Computed values

DD-PBE0 on HSE06 geometries predicts that a Cr–Al defect pair (Cr_{i}–Al_{Si}) in Si (silicon) (charge 0, spin 5/2, about C3v symmetry, nucleus: Si with 4 Si at 2.35 to 2.36 Å, 4.56 Å from the atom with the most spin, mean of 3 alike) (remark: the isotropic part lacks core polarization) has an isotropic part of the ²⁹Si hyperfine tensor of -3.51 MHz and an anisotropic part b of the silicon-29 hyperfine interaction (where A∥ = a + 2b) of -0.19 MHz.